DFT results

When Ta2RuCN2 (space group Pm) is calculated with r2SCAN+SOC, the heat of formation is -0.34 eV per atom.
When ordered Mg0.75Hg0.25Se (space group R-3m) is calculated with DFT-PBEsol, the atomic volume is 21.1 Å³/atom.